Q: What does r²SCAN give for clinopyroxene MgFeSi2O6 (C2/c, #15) (remark: the magnetic order is undecided)?
A: The largest atomic moment is 3.45 μB, the magnetisation is 0.46 T and the lead of parallel spins over the best other order is -3 meV per magnetic atom.